Simulation summary

BaLi2As (space group #59) was studied in r²SCAN+rVV10, where its density equals 3.90 g/cm³, its energy above competing phases equals 92 meV/atom and its cohesive energy equals 2.93 eV/atom.
HeNb10Si6 (space group #189) (non-spin-polarized) was studied in DFT (r2SCAN), where its formation energy equals -0.47 eV per atom.
Within DFT (r2SCAN), the (100) surface of KHg (space group P-1) is found to have a surface energy of 0.18 J/m².
Bi2Te2O7 (space group #12) was studied in derived from HSE06, and from the study of self-trapping (r²SCAN, with the carrier's self-interaction removed), with any spin-orbit correction, where its computed band gap, with any spin-orbit shift, less the depth of the self-trapped hole's level equals 1.89 eV.
MgZrO3 (magnesium zirconate) (space group #148) was studied in hybrid DFT (HSE06), where its computed least direct gap equals 6.25 eV.
Si2BP (space group I212121) was studied in the study of doping limits (r²SCAN, against HSE06's band edges), where its p-type doping limit above the valence-band top equals 0.11 eV and its n-type doping limit below the conduction-band bottom equals -0.27 eV.
Within DFT (r2SCAN), ScIn3S6 (space group R3) is found to have a net magnetic moment of 0.00 μB per atom.
the (010) AlCuTeSe surface (space group #9) (atoms: as cut, against: CdTe) was studied in band alignment (HSE06, as a correction to r²SCAN+rVV10), where its barrier for electrons from CdTe by HSE06 equals 1.13 eV, its barrier for holes from CdTe by HSE06 equals -0.49 eV and its limiting barrier from CdTe by HSE06 equals -0.49 eV.
Within DFT (r2SCAN), AgTa2Te4 (space group C2/m) is found to have a formation energy of -0.32 eV per atom.
Ir7WN16 (space group P1) was studied in hybrid DFT (HSE06), where its computed band gap equals 0.41 eV.
Rh3ScAs (space group #107) was studied in DFT (r2SCAN), where its volume equals 16.4 Å³ per atom.
Within DFT (r2SCAN), PdRu3Nd2 (space group #166) is found to have a bulk modulus of 152 GPa.